First-principles data

| compound | symmetry | method | remark | result |
|---|---|---|---|---|
| orthorhombic La3Pd2Sn3 | Cmcm | r²SCAN | - | ρλ product along the least favorable axis 68.3 ×10⁻¹⁶ Ω m² |
| K2Bi(IO3)5 | Aem2 | r²SCAN | - | bulk modulus B0 32 GPa |
| monoclinic CrMn2Na3Te6 | C2/m | r²SCAN+rVV10 | - | average Bader charge of Na 0.84 e; average Bader charge of Mn 1.00 e; average Bader charge of Cr 1.06 e; average Bader charge of Te -0.93 e |
| tetragonal Ba8Bi4O17 | I4mm | r²SCAN shifted to the HSE06 gap | - | zero-frequency electronic refractive index 2.16; high-frequency dielectric constant ε∞ 4.65; n at 589 nm 2.38; double refraction at long wavelengths 0.021; birefringence at 589 nm 0.046; direct absorption edge (α = 1 μm⁻¹) 2.31 eV |
| monoclinic Au2Pd2Zn7 | C2/m | r²SCAN | - | mean Bader basin volume V_Bader of Pd 18.2 Å^3; mean Bader basin volume V_Bader of Au 21.5 Å^3; mean Bader basin volume V_Bader of Zn 13.1 Å^3 |
| YHf3N4 | P63/mmc | r²SCAN | - | shear modulus G 163 GPa; modulus of elasticity in tension 400 GPa; Poisson ratio (ν) 0.23; density 11.5 g cm⁻³; bulk modulus −V(∂P/∂V) 243 GPa; universal anisotropy index (5G_V/GR + KV/KR − 6) 0.01 |
| cubic BiCLa3 | Pm-3m | r²SCAN+rVV10 | metallic, and in good metals electrons carry most of the heat | bulk-to-shear modulus ratio 1.62; longitudinal acoustic velocity 4.02 km s⁻¹; sound velocity vT (shear mode) 2.34 km s⁻¹; mean sound speed 2.60 km s⁻¹; Debye temperature 254 K; minimal lattice thermal conductivity (k_min) 0.52 W/m·K |
| rhombohedral CsF6Se | R-3m | r²SCAN | - | average Bader charge of Cs 0.97 e; average Bader charge of Se 2.78 e; average Bader charge of F -0.62 e |
| tetragonal Dy2O5Se2Ti2 | I4/mmm | r²SCAN | - | dNN(Ti–O) 1.80 Å; dNN(Dy–O) 2.42 Å; dNN(Dy–Se) 2.89 Å |
| tetragonal Ni5PTi | P4/mmm | r²SCAN | - | Ti 3d partial density of states at the Fermi level per eV per Ti atom 0.43; Ni 3d partial density of states at the Fermi level per eV per Ni atom 0.43; P 3p partial density of states at the Fermi level per eV per P atom 0.37 |
| orthorhombic Ca6In5 | Immm | r²SCAN | - | bare conduction-electron plasma energy Ep 3.26 eV; lowest principal unscreened plasma frequency 2.84 eV; lowest plasmon energy ħω_pl 10.42 eV; −ε1/ε2 at 633 nm 0.46; solar absorptance of an opaque sample 36 %; daylight transmittance of a 10 nm film 38 % |
| PtBi2Te | R-3m | r²SCAN+rVV10 | - | absorption cross section per unit volume of a small sphere in water from 400 to 700 nm 10 μm²/μm³; absorption cross section per unit volume of a small sphere in water from 700 to 1350 nm 2.2 μm²/μm³ |
| Y2GeTe | R3m | r²SCAN+rVV10 | - | formation enthalpy -1.3 eV per atom |
| monoclinic CuMnP2S6 | C2 | r²SCAN+rVV10 | - | hole DOS mass mdh 5.0 m0; effective density of states at the valence band edge at 300 K 2.8e+20 cm^-3; splitting between the top valence band and the next same-spin band 0.05 eV |
| tetragonal gadolinium oxybromide | P4/nmm | r²SCAN+rVV10 | - | mean-field estimate of the ordering temperature 11 K; Weiss temperature θW -25 K; energy width of the spin-wave spectrum 0.80 meV; largest spin-wave velocity 0.16 km s⁻¹ |
| NiSe2 | C2/m | HSE06 | - | largest magnitude of the magnetisation integrated over one Ni-centred atomic sphere 1.23 Bohr magnetons |
| tetragonal Fe2RhTi3 | P4/mmm | r²SCAN | - | magnetic moment on the iron atom 1.61 Bohr magnetons; magnetic moment on the rhodium atom 0.12 Bohr magnetons |
| tetragonal B2Hf2Mn | P4/mbm | r²SCAN | - | computed energy gap including spin-orbit interaction 0.00 eV |
| hexagonal Al2LaPd4Y | P-6m2 | r²SCAN | - | ρλ product along the least favorable axis 25.0 ×10⁻¹⁶ Ω m² |
| monoclinic LaMnO6RbW | P21 | r²SCAN+U | - | splitting between the top valence band and the next same-spin band 0.00 eV |
| triclinic In6IrSSe2 | P1 | r²SCAN+rVV10 | - | average Bader charge of In 0.69 e; average Bader charge of Ir -1.26 e; average Bader charge of Se -0.94 e; average Bader charge of S -1.01 e |
| hexagonal Ba3Bi3Sr2 | P63/mcm | r²SCAN+rVV10 | - | average Bader charge of Ba 1.11 e; average Bader charge of Sr 1.34 e; average Bader charge of Bi -1.91 e |
| orthorhombic F9NaNp2 | Pnma | r²SCAN+U | - | dNN(Np–F) 2.25 Å; dNN(Na–F) 2.39 Å |
| tetragonal Pt4RuW5 | P4/mmm | r²SCAN | - | optical dielectric constant (real part, 633 nm) 1.3; imaginary dielectric function ε2(633 nm) 32 |